DFT results

We ran LDA on PbSn3S4 (#221) and found that its atomic volume is 23.6 Å³ per atom.